Simulation summary

scalar-relativistic ωB97M-V gives the Ir–Tl pair (neutral atoms, isolated) (lowest electronic state found, relative to the separate atoms) (remark: not checked against measurements) an energy relative to the separated atoms at R = 0.45 Å of 8147.9 eV, an energy relative to the separated atoms at R = 0.5 Å of 5648.7 eV, an energy relative to the separated atoms at R = 0.6 Å of 2934.0 eV, an energy relative to the separated atoms at R = 0.7 Å of 1642.0 eV, an energy relative to the separated atoms at R = 0.8 Å of 959.0 eV and an energy relative to the separated atoms at R = 0.9 Å of 579.4 eV.
scalar-relativistic ωB97M-V predicts that the Ir–Bi pair (neutral atoms, isolated) (lowest electronic state found, relative to the separate atoms) (remark: not checked against measurements) has an energy relative to the separated atoms at R = 0.45 Å of 8283.5 eV, an energy relative to the separated atoms at R = 0.5 Å of 5762.9 eV, an energy relative to the separated atoms at R = 0.6 Å of 3029.6 eV, an energy relative to the separated atoms at R = 0.7 Å of 1711.6 eV, an energy relative to the separated atoms at R = 0.8 Å of 1008.6 eV and an energy relative to the separated atoms at R = 0.9 Å of 615.5 eV.